Compound; Space group; Case; Functional; Remark; Result
monoclinic ZrLa2CaO6(010); P21/c; 6.0 Å thick film; r2SCAN; -; E_vac − E_CBM 1.70 eV
hexagonal NiMn3(10-10); P63/mmc; 8.5 Å thick film; LDA; doubtful: it includes the strain energy of another functional's geometry; γ_surf 3.61 J/m^2